{"formula": "Mg-Ge co-doped wurtzite GaN with 4.17% Mg and 4.17% Ge on the cation sites", "case": "stress-free, one quasi-random Ga44Mg2Ge2N48 cell", "xc": "r2SCAN+rVV10", "Bader charge of N (average) [e]": -1.69}